Computed values

compound, space group, case, method, heat of formation [eV atom⁻¹]
cubic Mg₂LiAu, "Fm3̄m, #225", (1+1) SL, SevenNet-l3i5 (machine-learned potential), -0.47
Sb₂Se₂Te, -, two-dimensional (2D) nanosheet, LDA, -0.16